DFT results

With PBE0-D3(BJ)/SMD//B3LYP-D4 with 12 explicit outer waters, we obtain for the aqueous equilibrium [Co(H2O)6]³⁺ + C2H4O7P2⁴⁻ ⇌ [Co(C2H4O7P2)(H2O)3]⁻ + 3 H2O (ligand, in any protonation state: 1-hydroxyethane-1,1-diphosphonate) (remark: the same calculation in ωB97M-V/SMD missed its lab check; the method's mean absolute error on like measurements is 2.2 log units; a ligand is largely a radical, so the oxidation state is only formal) a log10 of the complex formation constant at 25 °C of 32.7.
Calculations on [Pt(H2O)4]²⁺ + C2H8N2 = [Pt(C2H8N2)(H2O)2]²⁺ + 2 H2O (aqueous) (ligand, in any protonation state: ethylenediamine) with ωB97M-V/SMD//B3LYP-D4 with 12 explicit outer waters plus a DLPNO-CCSD(T) correction found without them (remark: the same calculation in ωB97M-V/SMD missed its lab check; the method's mean absolute error on like measurements is 2.3 log units; a structure keeps a stray imaginary mode) yield a log10 of the complex formation constant at 25 °C of 31.1.
With LC-ωPBE-D3(BJ)/SMD//B3LYP-D4 with no outer waters, we obtain for the displacement of one H2O from [Pd(H2O)4]²⁺(aq) by C2H2N3⁻(aq) to form [Pd(C2H3N3)(OH)(H2O)2]⁺(aq) (ligand, in any protonation state: 1,2,4-triazole) (remark: the same calculation in ωB97M-V/SMD missed its lab check; the method's mean absolute error on like measurements is 8.8 log units) a log10 of the complex formation constant at 25 °C of 25.8.
Calculations on [Fe(H2O)6]³⁺(aq) + C6H4N3⁻(aq) ⇌ [Fe(C6H5N3)(OH)(H2O)4]²⁺(aq) + H2O (ligand, in any protonation state: benzotriazole) with r2SCAN-D4/SMD//B3LYP-D4 with 12 explicit outer waters (remark: the same calculation in ωB97M-V/SMD missed its lab check; the method's mean absolute error on like measurements is 1.9 log units; a structure keeps a stray imaginary mode) yield a log10 of the complex formation constant at 25 °C of 6.1.
Calculations on the solution-phase equilibrium C2H3O2⁻ + [Pb(H2O)6]²⁺ ⇌ [Pb(C2H3O2)(H2O)3]⁺ + 3 H2O (solvent: water) (ligand, in any protonation state: acetate) with PBE0-D3(BJ)/SMD//B3LYP-D4 with no outer waters (remark: the same calculation in ωB97M-V/SMD missed its lab check; the method's mean absolute error on like measurements is 8.8 log units) yield a log10 of the complex formation constant at 25 °C of 9.9.
With PBE0-D3(BJ)/SMD//B3LYP-D4 with 12 explicit outer waters, we obtain for the ligand substitution [Co(H2O)6]²⁺ + C4H2O4²⁻ ⇄ [Co(C4H2O4)(H2O)5]⁰ + H2O in aqueous medium (ligand, in any protonation state: maleate) (remark: the same calculation in ωB97M-V/SMD missed its lab check; the method's mean absolute error on like measurements is 2.2 log units) a log10 of the complex formation constant at 25 °C of 6.3.
With ωB97M-V/SMD//B3LYP-D4 with 12 explicit outer waters plus a DLPNO-CCSD(T) correction found without them, we obtain for the formation of [CoF5(H2O)]²⁻ from [CoF4(H2O)2]⁻ and F⁻ with loss of H2O in aqueous solution (remark: the same calculation in ωB97M-V/SMD missed its lab check; the method's mean absolute error on like measurements is 2.3 log units; a species may have a lower form) a log10 of the complex formation constant at 25 °C of -1.2.
With LC-ωPBE-D3(BJ)/SMD//B3LYP-D4 with no outer waters, we obtain for the formation of [Ru(C3H2O4)2(H2O)2]⁻ from [Ru(C3H2O4)(H2O)4]⁺ and C3H2O4²⁻ in aqueous solution with release of 2 H2O (ligand, in any protonation state: malonate) (remark: the same calculation in ωB97M-V/SMD missed its lab check; the method's mean absolute error on like measurements is 8.8 log units) a log10 of the complex formation constant at 25 °C of 21.7.
With r2SCAN-D4/SMD//B3LYP-D4 with 12 explicit outer waters, we obtain for the displacement of H2O from [Co(NH3)(H2O)5]³⁺ by NH3 to form [Co(NH3)2(H2O)4]³⁺ in aqueous solution (remark: the same calculation in ωB97M-V/SMD missed its lab check; the method's mean absolute error on like measurements is 1.9 log units) a log10 of the complex formation constant at 25 °C of 8.1.
Calculations on the displacement of H2O from [Ir(H2O)6]³⁺ by NH3 to form [Ir(NH3)(H2O)5]³⁺ in aqueous solution with ωB97M-V/SMD//B3LYP-D4 with no outer waters (remark: this method missed its lab check; the method's mean absolute error on like measurements is 8.1 log units) yield a log10 of the complex formation constant at 25 °C of 15.1 and a ΔrG° at 25 °C of -86.3 kJ/mol.
Calculations on the ligand exchange [Ru(H2O)6]²⁺ + C2O4²⁻ ⇄ [Ru(C2O4)(H2O)4]⁰ + 2 H2O in aqueous medium (ligand, in any protonation state: oxalate) with ωB97M-V/C-PCM//B3LYP-D4 with no outer waters (remark: the same calculation in ωB97M-V/SMD missed its lab check) yield a log10 of the complex formation constant at 25 °C of 20.9.
With PBE0-D3(BJ)/SMD//B3LYP-D4 with no outer waters, we obtain for the ligand exchange reaction [Sn(H2O)5]²⁺ + C2H7NO → [Sn(C2H8NO)(OH)(H2O)3]²⁺ + H2O in water (ligand, in any protonation state: ethanolamine) (remark: the same calculation in ωB97M-V/SMD missed its lab check; the method's mean absolute error on like measurements is 8.8 log units) a log10 of the complex formation constant at 25 °C of 8.4.